## MgO (Fm3̄m, cubic), P_Mg center, q = +1
PBEsol results
on-site IFC of P (softest axis): 18.8 eV/Å²
intermediate principal value of the onsite force-constant tensor Φ_ii of the phosphorus atom: 18.8 eV/Å²
on-site spring constant k_max of phosphorus in the direction of greatest stiffness: 20.9 eV/Å²

## wurtzite AlN, P_N center, zero net charge
HSE06 results
on-site IFC of P (softest axis): 22.4 eV/Å²
intermediate principal value of the onsite force-constant tensor Φ_ii of the phosphorus atom: 23.4 eV/Å²
on-site spring constant k_max of phosphorus in the direction of greatest stiffness: 23.4 eV/Å²

## 3C-SiC (F4̄3m, cubic), P_C center, q = +1
r2SCAN results
P self-force constant (same in all directions): 26.5 eV/Å²

## ZnInGaO₄ (R3m, rhombohedral), P_Zn center, ordered model, q = +3
r2SCAN results
on-site IFC of P (softest axis): 48.3 eV/Å²
intermediate principal value of the onsite force-constant tensor Φ_ii of the phosphorus atom: 58.6 eV/Å²
on-site spring constant k_max of phosphorus in the direction of greatest stiffness: 58.6 eV/Å²

## AlSb (F-43m), P on Al's site, neutral
r2SCAN results
on-site IFC of P (softest axis): 6.3 eV/Å²
intermediate principal value of the onsite force-constant tensor Φ_ii of the phosphorus atom: 6.4 eV/Å²
on-site spring constant k_max of phosphorus in the direction of greatest stiffness: 6.4 eV/Å²

## α-Ga₂O₃ (R3̄c, rhombohedral), P_O center, q = -1
r2SCAN results
on-site IFC of P (softest axis): 13.9 eV/Å²
intermediate principal value of the onsite force-constant tensor Φ_ii of the phosphorus atom: 26.7 eV/Å²
on-site spring constant k_max of phosphorus in the direction of greatest stiffness: 34.0 eV/Å²